transition-state theory on RPBE with r2SCAN+rVV10's prefactor run on Cl adatom on Al(110) (remark: the same calculation in r2SCAN+rVV10 missed its lab check on barriers) finished: surface-diffusion hop rate per path, second-lowest-barrier direction, 25 °C = 230000 s⁻¹, surface-diffusion hop rate per path, second-lowest-barrier direction, 100 °C = 5.3e+06 s⁻¹, surface-diffusion hop rate per path, second-lowest-barrier direction, 250 °C = 1.9e+08 s⁻¹, surface-diffusion hop rate per path, second-lowest-barrier direction, 400 °C = 1.4e+09 s⁻¹
HSE06 on r2SCAN geometries run on amorphous In-Ga-Zn oxide (In:Ga:Zn = 1:4:1), Ga atom (bonded to 5 O; 2.45 Å from the defect) at interstitial H (charge -1; as a hydroxyl; nearest metals Ga at 2.4 Å, Ga at 2.5 Å, In at 2.5 Å, Ga at 3.3 Å and Ga at 3.5 Å) (remark: such values missed their lab check; a learned potential made the glass; the structure isn't a minimum in HSE06; metals trap two of the electrons, and in HSE06 such forms are almost never as stable as charge +1; includes a lasting rearrangement of the glass) finished: gallium-71 quadrupolar coupling C_Q = 17.0 MHz
binary-encounter-Bethe (BEB) theory on Hartree-Fock orbitals with an ωB97M-V threshold run on gaseous MoO2Cl(OH), name: chloro(hydroxo)dioxomolybdenum (remark: not checked against measurements) finished: total electron-impact ionization cross section at 12 eV = 0.0131 Å², total electron-impact ionization cross section at 15 eV = 0.479 Å², total electron-impact ionization cross section at 20 eV = 2.42 Å²
DFT (r2SCAN) run on Ni at the coincidence-site-lattice (CSL) interface of Cu(111) and trigonal Ta2N(0001) with Ta termination, 0.72 nm² of interface per solute atom, surface cell ratio 13:9, relative rotation 13.9°, residual Ta2N strain -1.2% / -1.2% (remark: not checked against measurements; an idealized interface, with no sites tried inside the Ta2N; the conductor would break within itself first) finished: ΔE_seg^s, bulk Cu substitutional site → Cu fracture surface (negative if segregation is favored) = 0.03 eV
HSE06 on r2SCAN+rVV10 geometries run on polar orthorhombic (Pca21) ZrO2 with La on 6.25% of the cation sites and Nb on 6.25% of the cation sites, (001) film at -2% biaxial strain, one quasi-random Zr28La2Nb2O64 cell, uniform polarization reversal through the tetragonal structure (remark: not checked against measurements) finished: ferroelectric switching barrier = 23.2 meV per formula unit
PBEsol on HSE06 geometries run on SiO2 film on Si3N4, Si dangling bond (backed by three N) with Al in place of the Si (charge 0; 1.8 Å into the amorphous Si3N4 from the interface; nearest its centre are Al at 0.0 Å, N at 1.8 Å and N at 1.8 Å) in a stack (remark: atoms' shifts narrowly missed their lab check; one small model of the interface) finished: initial-state N 1s BE shift due to the defect for the atom with the 3rd highest of 3 distinct values 1.8 Å from its center = -0.39 eV, defect-induced initial-state N 1s binding-energy shift for one atom 1.8 Å from the defect center (2nd highest value among 3 site types at that distance) = -0.26 eV, defect-induced chemical shift of the nitrogen 1s binding energy (initial state, one atom, highest value among 3 environments at 1.8 Å from the defect centre) = -0.09 eV, defect-induced initial-state Si 2p core-level shift for one atom 2.8 Å from the defect center = -0.03 eV, defect-induced Si 2p XPS binding energy shift in the initial-state approximation, averaged over 2 atoms located 2.9 Å from the center of the defect = -0.04 eV, defect-induced initial-state O 1s core-level shift for one atom 3.2 Å from the defect center = 0.22 eV
ωB97M-V//ωB97X-D3(BJ) run on reactant complex of the gas-phase addition Ta((CH3)3CN)(N(CH3)2)3 + HCl → Ta((CH3)3CNH)(N(CH3)2)3Cl, multiplicity: singlet (remark: not checked against measurements) finished: enthalpy change from the free reactants at 298 K = -35.0 kJ/mol
DFT (r2SCAN) run on GaAs [F-43m], C on Ga's site at the As core of the Frank partial of vacancy type, Burgers vector 1/3⟨111⟩, line along ⟨110⟩, fault plane (111), lowest core structure found, one defect per 16.0 Å of line (remark: this method missed its lab check in Si; the clean core has a lower form, which was corrected for) finished: defect–dislocation binding energy at E_F = E_V + 0.09 eV, positive for attraction = 1.03 eV, defect–dislocation binding energy at E_F = E_V + 0.85 eV, positive for attraction = 1.69 eV